rhombohedral MoPd₃ (space group R3̄m) by SevenNet-l3i5 (machine-learned potential) => lowest optical phonon frequency at Γ (imaginary shown as negative) 57.39 cm⁻¹